Relaxed structures from a DFT study of Cu substituting for Si at the coincidence interface of Si-terminated CoSi2(111) with Ru(0001)

They can include metastable forms and reference structures, such as a clean host or a free molecule. Learned potentials proposed many of the starting structures, and made any amorphous part.

A periodic cell (Co35CuRu52Si69), relaxed in r2SCAN with the first 34 atoms held:
157
Lattice="9.3964 3.255 0 -7.5171 6.51 0 5.6379 -1.085 23.7908" pbc="T T T"
Ru 3.912 2.855 18.976
Ru 2.38 4.944 18.976
Ru 4.955 5.226 18.976
Ru 8.289 0.727 19.127
Ru 1.214 2.445 19.085
Ru 6.659 3.095 19.085
Ru 12.126 3.571 19.127
Ru 7.745 5.472 19.127
Ru 3.374 7.486 19.085
Ru 5.478 0.576 19.239
Ru -0.377 4.727 19.239
Ru 6.146 7.722 19.239
Ru 9.387 3.257 19.702
Si 7.393 1.989 21.032
Si 11.482 2.164 21.032
Si -1.889 5.427 21.043
Si 9.285 5.617 21.032
Si 3.792 1.95 21.06
Si 1.656 5.5 21.06
Si 5.798 5.575 21.06
Co 3.749 4.342 21.362
Co 9.461 1.158 21.522
Co 7.531 4.242 21.522
Co 11.167 4.371 21.522
Co 5.596 1.034 21.928
Co -0.04 4.396 21.928
Co 5.69 7.596 21.928
Si 1.897 3.27 22.482
Si 5.603 3.274 22.482
Si 9.387 3.257 22.494
Si 3.747 6.482 22.482
Si 7.528 0.05 22.628
Si 13.093 3.25 22.628
Si 7.539 6.47 22.628
Si -1.89 5.428 0.128
Si 3.77 2.185 0.174
Si 1.869 5.404 0.175
Si 5.607 5.44 0.175
Si -0.013 2.173 0.367
Si -5.647 5.431 0.368
Si -0.008 8.681 0.367
Co -3.724 4.33 0.977
Co 3.748 4.341 0.964
Co -0.025 4.387 0.978
Co -1.921 7.563 0.978
Co 1.91 1.113 1.08
Co 7.464 4.364 1.08
Co 1.871 7.549 1.08
Si 5.595 3.233 1.791
Si -1.876 3.279 1.823
Si 1.863 3.295 1.79
Si 9.385 3.256 1.822
Si -3.755 6.485 1.822
Si -0.039 6.511 1.823
Si 3.783 6.495 1.79
Si -3.765 4.343 3.314
Si -0.01 4.347 3.314
Si 3.749 4.342 3.294
Si -1.892 7.596 3.314
Si 1.877 1.086 3.366
Si 7.506 4.352 3.366
Si 1.864 7.592 3.365
Co -1.892 3.271 4.122
Co 1.877 3.264 4.082
Co 5.618 3.261 4.085
Co 9.386 3.257 4.106
Co -3.757 6.509 4.119
Co -0.02 6.503 4.121
Co 3.75 6.5 4.083
Si -0.006 2.18 4.843
Si 7.496 2.17 4.843
Si 3.753 8.672 4.843
Si 3.753 2.175 4.885
Si -1.891 5.427 4.908
Si 1.869 5.419 4.885
Si 5.622 5.429 4.886
Si -1.922 3.275 6.414
Si 1.898 3.251 6.378
Si 5.619 3.289 6.38
Si 9.387 3.258 6.384
Si -3.738 6.535 6.412
Si -0.006 6.476 6.412
Si 3.729 6.492 6.378
Co -0.012 2.211 7.136
Co 7.474 2.151 7.135
Co 3.783 8.665 7.135
Co 3.791 2.208 7.219
Co -1.89 5.429 7.236
Co 1.88 5.372 7.219
Co 5.577 5.447 7.221
Si 1.882 1.095 7.82
Si 7.494 4.347 7.819
Si 1.871 7.58 7.819
Si 5.608 1.073 8.033
Si -0.013 4.364 8.031
Si 5.647 7.588 8.033
Si 3.749 4.342 8.07
Si 7.477 2.121 9.391
Si -0.043 2.224 9.391
Si 3.805 8.686 9.391
Si 3.754 2.205 9.507
Si -1.891 5.428 9.497
Si 1.893 5.407 9.505
Si 5.597 5.418 9.508
Co 1.843 1.114 10.043
Co 7.498 4.308 10.043
Co 1.901 7.607 10.041
Co 5.541 1.009 10.473
Co -0.037 4.454 10.473
Co 5.736 7.563 10.474
Co 3.748 4.344 10.621
Si 1.695 3.122 10.934
Si 5.83 3.175 10.933
Cu 9.387 3.255 10.881
Si 3.714 6.731 10.933
Si 3.531 0 10.966
Si 7.614 6.327 10.966
Si 0.096 6.698 10.965
Ru -1.891 5.429 12.3
Ru 1.347 0.965 12.777
Ru 7.872 3.955 12.776
Ru 2.023 8.108 12.778
Ru 4.118 1.198 12.909
Ru 6.729 1.454 12.863
Ru -0.242 3.206 12.864
Ru 0.84 5.591 12.909
Ru 6.285 6.236 12.911
Ru 4.758 8.365 12.864
Ru 2.544 3.45 13.016
Ru 5.123 3.747 13.016
Ru 3.577 5.831 13.016
Ru 2.74 0.247 14.916
Ru 1.122 2.443 14.942
Ru 6.706 3.014 14.941
Ru 9.386 3.256 14.869
Ru 7.8 5.514 14.916
Ru 0.708 7.261 14.916
Ru 3.42 7.566 14.942
Ru 5.508 0.453 14.954
Ru 3.926 2.702 15.028
Ru -0.496 4.764 14.957
Ru 2.243 5.007 15.029
Ru 5.079 5.314 15.029
Ru 6.237 7.809 14.955
Ru 9.506 1.72 17.042
Ru 2.415 3.372 16.966
Ru 5.255 3.673 16.966
Ru 7.993 3.92 17.041
Ru 10.656 4.13 17.043
Ru 3.575 5.983 16.967
Ru 4.075 1.117 17.055
Ru 6.793 1.423 17.077
Ru -0.305 3.166 17.078
Ru -1.89 5.428 17.125
Ru 0.793 5.673 17.055
Ru 6.377 6.238 17.054
Ru 4.755 8.441 17.078

A slab (Co35CuRu52Si69), relaxed in r2SCAN with the first 34 atoms held:
157
Lattice="9.3964 3.255 0 -7.5171 6.51 0 0 0 34.78" pbc="T T F"
Ru 3.912 2.855 12.574
Ru 2.38 4.944 12.574
Ru 4.955 5.226 12.574
Ru -1.651 2.217 12.725
Ru 1.214 2.445 12.683
Ru 6.659 3.095 12.683
Ru -4.788 6.826 12.725
Ru 0.772 7.237 12.725
Ru 3.374 7.486 12.683
Ru -3.25 4.467 12.837
Ru -0.377 4.727 12.837
Ru -2.039 7.086 12.837
Ru 9.387 3.257 13.3
Si -0.111 2.362 14.631
Si -5.432 5.419 14.631
Si -1.889 5.427 14.641
Si -0.124 8.499 14.631
Si 3.792 1.951 14.658
Si 1.656 5.5 14.658
Si 5.798 5.575 14.658
Co 3.749 4.342 14.96
Co 1.771 1.116 15.12
Co 7.531 4.242 15.12
Co 1.944 7.668 15.12
Co -3.706 4.341 15.526
Co -0.04 4.396 15.526
Co -1.921 7.544 15.526
Si 1.897 3.27 16.08
Si 5.603 3.274 16.08
Si 9.387 3.257 16.092
Si 3.747 6.482 16.08
Si -1.857 3.215 16.226
Si -3.821 6.505 16.226
Si 0.011 6.56 16.226
Ru 1.298 0.908 6.505
Ru -3.038 2.942 6.517
Ru -0.306 3.17 6.52
Ru 2.449 3.412 6.504
Ru 5.206 3.676 6.503
Ru 7.95 3.931 6.504
Ru -4.631 5.183 6.52
Ru -1.886 5.424 6.523
Ru 0.841 5.671 6.517
Ru 3.6 5.933 6.504
Ru -3.462 7.665 6.517
Ru -0.722 7.922 6.519
Ru 2.006 8.181 6.505
Ru -1.592 2.255 8.539
Ru 1.123 2.482 8.517
Ru 3.912 2.736 8.513
Ru 6.674 2.994 8.517
Ru 9.387 3.256 8.533
Ru 2.28 5.003 8.514
Ru 5.059 5.282 8.514
Ru -4.779 6.754 8.539
Ru 0.709 7.266 8.539
Ru 3.455 7.546 8.518
Ru -3.184 4.534 8.562
Ru -0.466 4.75 8.562
Ru -2.012 6.995 8.561
Ru 2.43 3.394 10.542
Ru 5.231 3.674 10.542
Ru 3.588 5.96 10.542
Ru -3.04 2.962 10.634
Ru 0.824 5.664 10.634
Ru -3.448 7.659 10.634
Ru 1.266 0.893 10.66
Ru -0.296 3.168 10.681
Ru 7.978 3.916 10.661
Ru -4.642 5.178 10.681
Ru -1.888 5.429 10.723
Ru -0.728 7.937 10.682
Ru 2.003 8.217 10.66
Si 3.748 4.343 17.512
Si 1.847 1.095 17.562
Si 7.515 4.319 17.561
Si 1.89 7.609 17.565
Si -3.77 4.33 17.753
Si -0.013 4.35 17.753
Si -1.89 7.596 17.754
Co 1.907 3.247 18.359
Co 5.623 3.308 18.359
Co 9.387 3.254 18.365
Co 3.712 6.475 18.373
Co -1.884 3.21 18.477
Co -3.811 6.521 18.466
Co 0.027 6.54 18.477
Si 0.025 2.156 19.187
Si 3.766 2.195 19.165
Si -5.678 5.397 19.193
Si -1.891 5.424 19.218
Si 1.876 5.399 19.214
Si 5.602 5.429 19.21
Si -0.015 8.719 19.192
Si 1.881 3.252 20.688
Si 5.634 3.257 20.688
Si -3.775 6.498 20.747
Si 3.741 6.506 20.707
Si 1.865 9.758 20.697
Si -1.887 3.247 20.766
Si 0.002 6.504 20.763
Co 3.757 2.168 21.431
Co 0.017 2.159 21.49
Co -5.661 5.418 21.504
Co -1.893 5.431 21.514
Co 1.882 5.407 21.522
Co 5.612 5.412 21.507
Co -0.015 8.683 21.503
Si -3.775 4.326 22.249
Si 7.516 4.345 22.242
Si 1.879 1.076 22.256
Si -0.013 4.332 22.251
Si 3.751 4.326 22.265
Si -1.888 7.597 22.261
Si 1.863 7.586 22.259
Si 3.754 2.161 23.642
Si 0.023 2.183 23.787
Si -5.66 5.416 23.8
Si -1.918 5.426 23.801
Si 1.882 5.421 23.81
Si 5.635 5.382 23.798
Si -0.003 8.663 23.8
Co 7.584 4.346 24.545
Co 1.948 1.111 24.609
Co 3.749 4.243 24.617
Co -3.795 4.262 24.55
Co -0.053 4.384 24.554
Co -1.954 7.63 24.614
Co 1.868 7.584 24.581
Si 5.762 3.314 25.25
Si -1.888 3.246 25.329
Si 1.748 3.316 25.256
Si -3.767 6.354 25.253
Si -7.503 6.502 25.358
Si -0.02 6.517 25.368
Si 3.739 6.48 25.361
Cu 3.751 2.158 26.187
Si 1.745 1.001 26.929
Si 0.019 4.311 26.875
Si 7.481 4.316 26.871
Si -3.764 4.361 26.873
Si 3.748 4.475 26.935
Si -1.761 7.512 26.933
Si 1.87 7.584 26.886
Co 1.932 3.198 27.508
Co 5.562 3.216 27.5
Co -3.758 6.572 27.503
Co -1.888 3.244 27.617
Co 0.038 6.455 27.69
Co 3.764 6.561 27.68
Co 1.808 9.736 27.676
Si -0.026 2.18 28.246
Si 5.655 5.42 28.244
Si -5.631 5.442 28.283
Si -1.897 5.389 28.25
Si 1.885 5.385 28.29
Si -0.041 8.672 28.287

A slab (Co35CuRu52Si69), relaxed in r2SCAN with the first 34 atoms held:
157
Lattice="9.3964 3.255 0 -7.5171 6.51 0 0 0 34.78" pbc="T T F"
Ru 3.912 2.855 12.574
Ru 2.38 4.944 12.574
Ru 4.955 5.226 12.574
Ru -1.651 2.217 12.725
Ru 1.214 2.445 12.683
Ru 6.659 3.095 12.683
Ru -4.788 6.826 12.725
Ru 0.772 7.237 12.725
Ru 3.374 7.486 12.683
Ru -3.25 4.467 12.837
Ru -0.377 4.727 12.837
Ru -2.039 7.086 12.837
Ru 9.387 3.257 13.3
Si -0.111 2.362 14.631
Si -5.432 5.419 14.631
Si -1.889 5.427 14.641
Si -0.124 8.499 14.631
Si 3.792 1.951 14.658
Si 1.656 5.5 14.658
Si 5.798 5.575 14.658
Co 3.749 4.342 14.96
Co 1.771 1.116 15.12
Co 7.531 4.242 15.12
Co 1.944 7.668 15.12
Co -3.706 4.341 15.526
Co -0.04 4.396 15.526
Co -1.921 7.544 15.526
Si 1.897 3.27 16.08
Si 5.603 3.274 16.08
Si 9.387 3.257 16.092
Si 3.747 6.482 16.08
Si -1.857 3.215 16.226
Si -3.821 6.505 16.226
Si 0.011 6.56 16.226
Ru 1.298 0.908 6.505
Ru -3.038 2.942 6.517
Ru -0.306 3.171 6.52
Ru 2.449 3.412 6.504
Ru 5.206 3.677 6.503
Ru 7.95 3.932 6.504
Ru -4.63 5.183 6.52
Ru -1.886 5.425 6.523
Ru 0.841 5.671 6.517
Ru 3.6 5.933 6.504
Ru -3.463 7.665 6.517
Ru -0.722 7.923 6.518
Ru 2.006 8.182 6.504
Ru -1.592 2.255 8.539
Ru 1.123 2.482 8.517
Ru 3.912 2.736 8.513
Ru 6.674 2.994 8.517
Ru 9.388 3.256 8.533
Ru 2.28 5.003 8.514
Ru 5.059 5.282 8.514
Ru -4.779 6.754 8.539
Ru 0.709 7.266 8.539
Ru 3.455 7.546 8.518
Ru -3.184 4.534 8.562
Ru -0.466 4.75 8.562
Ru -2.012 6.995 8.561
Ru 2.43 3.394 10.542
Ru 5.231 3.674 10.542
Ru 3.588 5.96 10.542
Ru -3.04 2.961 10.634
Ru 0.824 5.664 10.634
Ru -3.448 7.659 10.634
Ru 1.266 0.893 10.66
Ru -0.296 3.168 10.681
Ru 7.978 3.916 10.661
Ru -4.642 5.178 10.681
Ru -1.888 5.429 10.722
Ru -0.728 7.937 10.682
Ru 2.004 8.217 10.66
Si 3.749 4.344 17.513
Si 1.85 1.098 17.563
Si 7.511 4.32 17.561
Si 1.89 7.613 17.561
Si -3.766 4.338 17.752
Si -0.006 4.348 17.752
Si -1.892 7.601 17.753
Co 1.916 3.244 18.366
Co 5.617 3.308 18.367
Co 9.386 3.258 18.361
Co 3.714 6.48 18.369
Co -1.882 3.212 18.475
Co -3.808 6.53 18.471
Co 0.029 6.541 18.474
Si 0.029 2.159 19.185
Si 3.767 2.194 19.209
Si -5.676 5.404 19.185
Si -1.889 5.428 19.216
Si 1.881 5.399 19.207
Si 5.602 5.434 19.209
Si -0.017 8.721 19.186
Si 1.882 3.253 20.699
Si 5.628 3.269 20.7
Si 9.389 3.26 20.694
Si 3.741 6.509 20.704
Si -1.887 3.257 20.762
Si -3.769 6.516 20.755
Si -0.007 6.517 20.761
Co 0.006 2.167 21.483
Co 3.759 2.179 21.495
Co -5.657 5.422 21.483
Co -1.888 5.431 21.509
Co 1.873 5.417 21.503
Co 5.617 5.431 21.503
Co -0.01 8.698 21.484
Si 1.877 1.084 22.243
Si -3.775 4.343 22.249
Si 7.51 4.351 22.242
Si 1.864 7.596 22.242
Si -0.007 4.335 22.25
Si 3.75 4.34 22.252
Si -1.884 7.605 22.251
Si -0.002 2.173 23.79
Si 3.754 2.173 23.787
Si -5.649 5.422 23.789
Si -1.89 5.428 23.804
Si 1.868 5.426 23.801
Si 5.628 5.428 23.803
Si -0.005 8.69 23.79
Co 7.515 4.35 24.549
Co 1.867 7.596 24.549
Co 1.88 1.082 24.553
Co -3.769 4.339 24.556
Co -0.013 4.341 24.556
Co 3.747 4.337 24.56
Co -1.884 7.602 24.559
Si -1.889 3.257 25.335
Si 1.866 3.252 25.308
Si 5.637 3.262 25.305
Si 9.385 3.257 25.322
Si -3.759 6.507 25.311
Si -0.007 6.506 25.338
Si 3.749 6.514 25.328
Si 1.868 7.599 26.849
Si 1.851 1.073 26.863
Si -0.002 4.33 26.856
Si 7.491 4.34 26.852
Si -3.763 4.36 26.856
Si 3.745 4.369 26.87
Si -1.865 7.586 26.865
Co -1.891 3.256 27.622
Co 1.862 3.253 27.576
Co 5.629 3.264 27.572
Co 9.363 3.253 27.605
Co -3.759 6.509 27.581
Co 0.009 6.494 27.623
Co 3.754 6.537 27.611
Si -0.023 2.17 28.249
Si 5.632 5.438 28.249
Si -5.654 5.435 28.25
Si -1.879 5.413 28.257
Si 1.879 5.427 28.254
Si -0.01 8.674 28.25
Cu 3.75 2.174 28.366

A slab (Co35CuRu52Si69), relaxed in r2SCAN with the first 34 atoms held:
157
Lattice="9.3964 3.255 0 -7.5171 6.51 0 0 0 34.78" pbc="T T F"
Ru 3.912 2.855 12.574
Ru 2.38 4.944 12.574
Ru 4.955 5.226 12.574
Ru -1.651 2.217 12.725
Ru 1.214 2.445 12.683
Ru 6.659 3.095 12.683
Ru -4.788 6.826 12.725
Ru 0.772 7.237 12.725
Ru 3.374 7.486 12.683
Ru -3.25 4.467 12.837
Ru -0.377 4.727 12.837
Ru -2.039 7.086 12.837
Ru 9.387 3.257 13.3
Si -0.111 2.362 14.631
Si -5.432 5.419 14.631
Si -1.889 5.427 14.641
Si -0.124 8.499 14.631
Si 3.792 1.951 14.658
Si 1.656 5.5 14.658
Si 5.798 5.575 14.658
Co 3.749 4.342 14.96
Co 1.771 1.116 15.12
Co 7.531 4.242 15.12
Co 1.944 7.668 15.12
Co -3.706 4.341 15.526
Co -0.04 4.396 15.526
Co -1.921 7.544 15.526
Si 1.897 3.27 16.08
Si 5.603 3.274 16.08
Si 9.387 3.257 16.092
Si 3.747 6.482 16.08
Si -1.857 3.215 16.226
Si -3.821 6.505 16.226
Si 0.011 6.56 16.226
Ru 1.298 0.908 6.504
Ru -3.038 2.942 6.517
Ru -0.306 3.17 6.519
Ru 2.449 3.412 6.503
Ru 5.206 3.676 6.503
Ru 7.95 3.931 6.504
Ru -4.63 5.182 6.52
Ru -1.886 5.424 6.522
Ru 0.841 5.671 6.517
Ru 3.6 5.932 6.503
Ru -3.462 7.665 6.516
Ru -0.722 7.922 6.518
Ru 2.006 8.181 6.504
Ru -1.592 2.255 8.539
Ru 1.123 2.482 8.516
Ru 3.912 2.736 8.513
Ru 6.674 2.993 8.517
Ru 9.387 3.256 8.533
Ru 2.28 5.003 8.514
Ru 5.059 5.282 8.514
Ru -4.779 6.754 8.539
Ru 0.709 7.266 8.538
Ru 3.455 7.546 8.518
Ru -3.184 4.533 8.562
Ru -0.466 4.749 8.562
Ru -2.012 6.995 8.561
Ru 2.43 3.393 10.542
Ru 5.231 3.674 10.543
Ru 3.588 5.96 10.542
Ru -3.04 2.961 10.634
Ru 0.824 5.664 10.634
Ru -3.448 7.659 10.634
Ru 1.266 0.893 10.66
Ru -0.296 3.167 10.681
Ru 7.978 3.916 10.661
Ru -4.642 5.178 10.681
Ru -1.888 5.428 10.722
Ru -0.728 7.937 10.682
Ru 2.004 8.217 10.661
Si 3.748 4.343 17.514
Si 1.848 1.097 17.561
Si 7.508 4.318 17.561
Si 1.889 7.61 17.561
Si -3.768 4.337 17.752
Si -0.008 4.345 17.753
Si -1.894 7.598 17.752
Co 1.915 3.242 18.368
Co 5.615 3.304 18.369
Co 9.385 3.256 18.359
Co 3.712 6.478 18.369
Co -1.886 3.208 18.472
Co -3.812 6.531 18.472
Co 0.028 6.538 18.472
Si 0.026 2.156 19.181
Si 3.765 2.191 19.214
Si -5.678 5.401 19.183
Si -1.89 5.425 19.209
Si 1.878 5.397 19.213
Si 5.599 5.43 19.215
Si -0.018 8.718 19.181
Si 1.879 3.25 20.703
Si 5.626 3.267 20.704
Si 9.386 3.255 20.689
Si 3.738 6.504 20.704
Si -1.896 3.248 20.758
Si -3.773 6.518 20.758
Si -0.003 6.509 20.758
Co -0.001 2.162 21.476
Co 3.756 2.186 21.509
Co -5.661 5.418 21.477
Co -1.891 5.424 21.494
Co 1.877 5.408 21.509
Co 5.608 5.424 21.51
Co -0.011 8.691 21.477
Si 1.872 1.081 22.237
Si -3.778 4.341 22.243
Si -0.011 4.33 22.242
Si 7.504 4.343 22.237
Si -1.886 7.598 22.244
Si 1.864 7.588 22.238
Si 3.747 4.338 22.297
Si -0.002 2.167 23.786
Si 3.745 2.165 23.805
Si -5.653 5.413 23.787
Si -1.891 5.421 23.788
Si 1.868 5.423 23.804
Si 5.629 5.421 23.805
Si -0.017 8.684 23.786
Co 1.869 1.068 24.543
Co -3.767 4.337 24.544
Co -0.014 4.337 24.544
Co 7.516 4.342 24.543
Co -1.891 7.587 24.544
Co 1.855 7.595 24.543
Co 3.748 4.335 24.585
Si 1.852 3.235 25.328
Si 5.647 3.24 25.33
Si -1.888 3.253 25.323
Si -3.766 6.499 25.323
Si -0.017 6.503 25.324
Si 3.745 6.525 25.328
Si 1.869 9.758 25.326
Si 1.861 1.065 26.842
Si -3.763 4.339 26.841
Si -0.022 4.339 26.84
Si 7.521 4.338 26.842
Si -1.893 7.579 26.84
Si 1.855 7.602 26.841
Cu 3.747 4.332 26.95
Co 1.832 3.225 27.616
Co 5.665 3.23 27.618
Co -1.883 3.252 27.613
Co -3.772 6.493 27.614
Co -0.021 6.508 27.614
Co 3.741 6.544 27.614
Co 1.867 9.758 27.62
Si 3.749 2.132 28.236
Si 1.84 5.432 28.236
Si 5.651 5.433 28.235
Si -0.013 2.164 28.259
Si -5.647 5.416 28.258
Si -1.892 5.417 28.256
Si -0.012 8.669 28.26

A slab (Co35CuRu52Si69), relaxed in r2SCAN with the first 34 atoms held:
157
Lattice="9.3964 3.255 0 -7.5171 6.51 0 0 0 34.78" pbc="T T F"
Ru 3.912 2.855 12.574
Ru 2.38 4.944 12.574
Ru 4.955 5.226 12.574
Ru -1.651 2.217 12.725
Ru 1.214 2.445 12.683
Ru 6.659 3.095 12.683
Ru -4.788 6.826 12.725
Ru 0.772 7.237 12.725
Ru 3.374 7.486 12.683
Ru -3.25 4.467 12.837
Ru -0.377 4.727 12.837
Ru -2.039 7.086 12.837
Ru 9.387 3.257 13.3
Si -0.111 2.362 14.631
Si -5.432 5.419 14.631
Si -1.889 5.427 14.641
Si -0.124 8.499 14.631
Si 3.792 1.951 14.658
Si 1.656 5.5 14.658
Si 5.798 5.575 14.658
Co 3.749 4.342 14.96
Co 1.771 1.116 15.12
Co 7.531 4.242 15.12
Co 1.944 7.668 15.12
Co -3.706 4.341 15.526
Co -0.04 4.396 15.526
Co -1.921 7.544 15.526
Si 1.897 3.27 16.08
Si 5.603 3.274 16.08
Si 9.387 3.257 16.092
Si 3.747 6.482 16.08
Si -1.857 3.215 16.226
Si -3.821 6.505 16.226
Si 0.011 6.56 16.226
Cu -3.331 6.085 4.58
Ru 1.311 0.9 6.497
Ru -3.042 2.958 6.51
Ru -0.313 3.176 6.519
Ru 2.448 3.404 6.502
Ru 5.203 3.67 6.503
Ru 7.948 3.932 6.502
Ru -4.66 5.161 6.514
Ru -1.854 5.409 6.511
Ru 0.834 5.678 6.515
Ru 3.605 5.935 6.503
Ru -3.468 7.706 6.508
Ru -0.732 7.915 6.512
Ru 2.009 8.187 6.503
Ru -1.596 2.255 8.535
Ru 1.118 2.481 8.513
Ru 3.907 2.756 8.526
Ru 6.675 2.993 8.512
Ru 9.387 3.259 8.528
Ru 2.279 5.004 8.511
Ru 5.062 5.28 8.511
Ru -4.778 6.758 8.538
Ru 0.708 7.27 8.536
Ru 3.436 7.535 8.53
Ru -3.183 4.534 8.562
Ru -0.451 4.745 8.574
Ru -2.014 6.995 8.561
Ru 2.422 3.393 10.544
Ru 5.237 3.675 10.543
Ru 3.591 5.955 10.544
Ru -3.041 2.962 10.63
Ru 0.825 5.669 10.637
Ru -3.448 7.662 10.63
Ru 1.267 0.892 10.656
Ru -0.298 3.164 10.683
Ru 7.977 3.917 10.659
Ru -4.644 5.178 10.675
Ru -1.887 5.428 10.717
Ru -0.727 7.938 10.677
Ru 2 8.221 10.662
Si 3.748 4.343 17.516
Si 1.849 1.099 17.562
Si 7.507 4.318 17.561
Si 1.891 7.61 17.561
Si -3.767 4.339 17.754
Si -0.008 4.346 17.753
Si -1.892 7.598 17.754
Co 1.915 3.244 18.368
Co 5.615 3.304 18.37
Co 9.386 3.256 18.355
Co 3.715 6.478 18.37
Co -1.889 3.208 18.472
Co -3.811 6.535 18.473
Co 0.031 6.537 18.473
Si 0.026 2.157 19.177
Si 3.765 2.196 19.223
Si -5.678 5.403 19.178
Si -1.89 5.426 19.205
Si 1.881 5.399 19.222
Si 5.598 5.429 19.223
Si -0.017 8.719 19.177
Si 1.881 3.252 20.704
Si 5.626 3.268 20.705
Si 9.387 3.256 20.682
Si 3.74 6.504 20.704
Si -1.904 3.245 20.757
Si -3.771 6.531 20.757
Si 0.009 6.504 20.757
Co -0.002 2.163 21.469
Co 3.756 2.201 21.529
Co -5.658 5.421 21.471
Co -1.889 5.426 21.487
Co 1.891 5.404 21.528
Co 5.599 5.418 21.529
Co -0.008 8.691 21.47
Si 1.871 1.083 22.232
Si -3.776 4.344 22.233
Si -0.01 4.331 22.232
Si 7.507 4.342 22.233
Si -1.883 7.6 22.233
Si 1.868 7.593 22.233
Si 3.748 4.341 22.371
Si -0.002 2.175 23.777
Si 3.742 2.186 23.819
Si -5.647 5.418 23.779
Si -1.889 5.426 23.78
Si 1.886 5.424 23.818
Si 5.621 5.412 23.82
Si -0.016 8.684 23.778
Co 1.864 1.075 24.538
Co -3.763 4.336 24.528
Co -0.008 4.346 24.528
Co 7.52 4.338 24.538
Co -1.895 7.593 24.529
Co 1.864 7.604 24.538
Co 3.749 4.34 24.728
Si 1.85 3.236 25.297
Si 5.654 3.245 25.299
Si -1.875 3.257 25.307
Si 9.388 3.252 25.316
Si -3.772 6.495 25.308
Si -0.02 6.518 25.309
Si 3.745 6.536 25.294
Si 1.878 1.085 26.837
Si -3.76 4.272 26.824
Si 7.504 4.346 26.837
Si 0.041 4.378 26.823
Si -1.95 7.617 26.825
Si 1.865 7.585 26.837
Co 2.044 3.355 27.536
Co 5.455 3.352 27.537
Co 3.749 6.302 27.532
Co -1.792 3.266 27.592
Co 9.388 3.252 27.6
Co -3.807 6.416 27.593
Co -0.07 6.586 27.595
Si 3.741 2.037 28.223
Si 0.137 2.244 28.196
Si -5.655 5.254 28.194
Si -1.89 5.423 28.218
Si 1.76 5.495 28.223
Si 5.745 5.481 28.223
Si -0.148 8.766 28.195
